hexagonal CaPd3Au2 in P6/mmm
functional: r2SCAN meta-GGA
Pd 4d electron count per atom (filled states): 9.4
Pd 4d-band center vs. E_F (occupied states): -2.31 eV
Au 5d electron count per atom (filled states): 9.8
Au 5d-band center vs. E_F (occupied states): -4.28 eV

monoclinic NpZrS4 in C2/m
functional: r²SCAN+rVV10
minimum Zr–S interatomic distance: 2.56 Å
minimum Np–S interatomic distance: 2.69 Å

orthorhombic TbPdGa2 in Cmcm
functional: r2SCAN meta-GGA
unscreened plasma energy of the conduction electrons: 4.32 eV
lowest bare plasma energy over all polarisations: 4.19 eV
lowest volume plasmon energy E_p: 14.04 eV
negative of the ratio of the real to the imaginary part of the permittivity at 633 nm: 0.06
percentage of solar radiation absorbed by an opaque slab: 43 %
daylight transmittance of a 10 nm film: 27 %

orthorhombic silica (SiO2) in C2221
functional: r2SCAN meta-GGA
energy above the convex hull: 9 meV per atom
cohesive energy E_c: 6.46 eV per atom
crystal density: 2.23 g/cm^3
measured: density 2.26 g/cm³ (α-tridymite); SiO2 (phase not stated): cohesive energy 1864.9 kJ/mol, or 6.4428 eV per atom (enthalpy of atomisation at 298 K)

C14H30N2O14 in P-1
functional: r²SCAN+rVV10
C24: 0.4 GPa
C25: 1.0 GPa
C26: 0.6 GPa
C34: -0.7 GPa
C35: 1.3 GPa
C36: -1.1 GPa

triclinic C22H32CoN2O10 in P1
functional: r²SCAN+rVV10 shifted to the HSE06 gap
refractive index n at 26° from [010] (λ = 589 nm): 1.57
index of refraction at 589 nm along a principal axis tilted 32° from a: 1.67
principal index of refraction at λ = 589 nm with vibration direction 36° from c: 1.72

orthorhombic MoSi in Cmcm
functional: r2SCAN meta-GGA
remark: metallic, and in good metals electrons carry most of the heat
electronic thermal conductivity from the Wiedemann–Franz law at 300 K: 35 W/m-K
bulk modulus divided by modulus of rigidity: 1.82
longitudinal sound velocity: 7.29 km s⁻¹
v_t: 4.11 km s⁻¹
average sound velocity: 4.57 km s⁻¹
Debye temperature: 564 K
minimum lattice thermal conductivity: 1.5 W/m-K

monoclinic C11H15NO4 in P21
functional: r²SCAN+rVV10
energy above the convex hull: 163 meV per atom
cohesive energy E_c: 4.73 eV per atom
crystal density: 1.41 g/cm^3

PbBeF4 in Pnma
functional: r²SCAN+rVV10
Pb 6s electron count per atom (filled states): 1.8
Pb 6s-band center vs. VBM (occupied states): -3.61 eV
Pb 6p electron count per atom (filled states): 0.6
Pb 6p-band center vs. VBM (occupied states): -3.05 eV
F 2p electron count per atom (filled states): 5.6
F 2p-band center vs. VBM (occupied states): -2.28 eV

tetragonal C2H3InO5 in I-42d
functional: r²SCAN+rVV10
bulk modulus: 39 GPa

monoclinic BaBiAs in C2/m
functional: r²SCAN+rVV10
plasma energy: 1.63 eV
rms electron group velocity at E_F: 4.14 ×10⁵ m/s
resistivity–mean free path product (ρλ): 78.8 ×10⁻¹⁶ Ω m²
lowest free-carrier plasma energy: 1.31 eV
maximum plasma frequency: 2.05 eV
ρ × λ (best axis): 52.4 ×10⁻¹⁶ Ω m²

monoclinic Tl2NdTbS4 in P2/m
functional: r²SCAN+rVV10
mean atomic volume: 26.8 A^3/atom

monoclinic La5Ir2Ge5 in C2/m
functional: r2SCAN meta-GGA
DOS at the Fermi level: 0.51 per eV per atom

rhombohedral Ag3Bi3AlS8 in R-3m
functional: r2SCAN meta-GGA
mean net atomic charge of Ag from Bader analysis: 0.53 e
mean net atomic charge of Bi from Bader analysis: 1.33 e
mean net atomic charge of Al from Bader analysis: 2.33 e
mean net atomic charge of S from Bader analysis: -0.99 e

orthorhombic Na3AlP2 in Ibam
functional: r2SCAN meta-GGA
mean net atomic charge of Na from Bader analysis: 0.82 e
mean net atomic charge of Al from Bader analysis: 2.12 e
mean net atomic charge of P from Bader analysis: -2.29 e

tetragonal Y5Pd2Al in I4/mcm
functional: r2SCAN meta-GGA
magnetic polarization J: 0.041 T
spin polarization at E_F: 2 %

monoclinic C14H10ClN3Pt in C2/c
functional: r²SCAN+rVV10
Pt 5d electron count per atom (filled states): 8.4
Pt 5d-band center vs. VBM (occupied states): -2.11 eV
C 2p electron count per atom (filled states): 2.7
C 2p-band center vs. VBM (occupied states): -5.46 eV
N 2p electron count per atom (filled states): 3.4
N 2p-band center vs. VBM (occupied states): -5.83 eV

orthorhombic La2CuN in Cmcm
functional: r2SCAN meta-GGA
average Bader volume per La atom: 23.1 Å³
average Bader volume per Cu atom: 23.9 Å³
average Bader volume per N atom: 15.6 Å³

hexagonal Tb2Co2I in P63/mmc
functional: r2SCAN meta-GGA
interband part of Im ε(ω) at a photon energy of 3 eV: 10
interband part of Im ε(ω) at a photon energy of 5 eV: 7.0

omega-phase titanium
functional: r2SCAN meta-GGA
λ at the reflectance dip: 460 nm
R_min at the reflectivity dip: 54 %

hexagonal Ho6MnBi2 in P-62m
functional: r²SCAN+rVV10
minimum Ho–Mn interatomic distance: 2.90 Å
minimum Ho–Bi interatomic distance: 3.18 Å

orthorhombic Ba2AuSb3 in Fmmm
functional: HSE06 hybrid DFT
calculated energy gap including spin-orbit interaction: 0.00 eV

triclinic ErPSe4 in P-1
functional: r²SCAN+rVV10 shifted to the HSE06 gap
principal index of refraction at λ = 589 nm with vibration direction 22° from c: 2.63
refractive index n at 17° from [010] (λ = 589 nm): 2.77
refractive index at 589 nm nearly normal to the bc plane: 2.91

orthorhombic La2CoSn4 in Amm2
functional: r2SCAN meta-GGA
ρλ along the worst axis: 81.3 ×10⁻¹⁶ Ω m²